formula  symmetry  functional  magnetization M [μB/atom]
Hf3GaC2  P63/mmc  DFT-r2SCAN  0.0